TiIr3O8 in C2/m (+1.2% uniaxial strain along [010]) was studied in GGA-PBE, where its volume equals 10.9 Å³/atom.